H/Si(110) (H-capped everywhere but the reacting site), band of the Si-H stretch of SiH bonded to three Si (mixed with the Ge-H stretch of GeH3 bonded to Si; 2 modes per cell) at the reacting site before the step GeH3* → GeH* + H2(g) (at two bonded surface atoms (Si-GeH3 and Si-H)), supercell cross-section 1.3 nm² by rev-vdW-DF2 (remark: not checked against measurements) => per-cell infrared absorption intensity for light polarized normal to the surface 6.7 km/mol
α-cristobalite SiO₂(101) with a single-silanol density of 4.9 nm⁻², band of the O-H stretch of OH bonded to Si (3 modes per cell) at the reacting site before the step O-H* + MoOCl4 → O-MoOCl3* + HCl, supercell cross-section 1.6 nm² by rev-vdW-DF2 (remark: not checked against measurements) => per-cell infrared absorption intensity for light polarized normal to the surface 6.6 km/mol